Simulation summary

Al4Ga3InSb4As4 [P1] by DFT-LDA (remark: doubtful: it includes the strain energy of another functional's geometry) => mixing energy relative to InGa3Al4As8 and InGa3Al4Sb8 in the C2 structure 30.30 meV atom⁻¹